Simulation summary

calcium orthovanadate (C2, monoclinic); HSE06+BSE; binding energy of the lowest Q = 0 exciton: 1.721 eV; spectral position of the lowest-energy bright exciton: 3.865 eV; BSE refractive index at 589 nm: 2.058 [experimental value: Ca3V2O8 (R3c): refractive index 1.89 (single crystal, about 2% Nd)]
LuAgO2 (P6_3/mmc, hexagonal), +3.38% shear strain between [0001] and [1-100]; hybrid DFT (HSE06); calculated direct band gap: 4.002 eV; energy difference ΔE with respect to the unstrained lattice: 0.660 meV atom⁻¹; tangential stress: 0.385 GPa